DFT results

[HSE06] MgCu2In(110) surface (space group Fm-3m, #225), 6.6 Å slab (remark: doubtful): D(E) averaged from about 0.2 eV below to about 0.2 eV above EF = 0.350 states/eV per atom
[PBEsol] NbNi3(0001) surface (space group P63/mmc, #194), 4.3 Å slab: D(E) averaged from about 0.2 eV below to about 0.2 eV above EF = 0.481 states/eV per atom